DFT results

Q: What does r2SCAN+U give for triclinic Y2ZnCrO6 [P-1, #2]?
A: The elastic constant (C45) is 2.7 GPa, the elastic constant (C46) is 0.7 GPa and the elastic constant (C56) is -6.6 GPa.

Q: What does r2SCAN+rVV10 shifted to the HSE06 gap give for triclinic C10H18N2O2 [P-1, #2]?
A: The refractive index at long wavelengths is 1.60, the electronic permittivity is 2.56, the refractive index at 589 nm is 1.62, the birefringence at long wavelengths is 0.164, the birefringence at 589 nm is 0.179 and the Abbe number is 46.